Calculated properties

- Ru3Al2Si(110) surface (Cmmm): r²SCAN surface energy 2.6 J/m²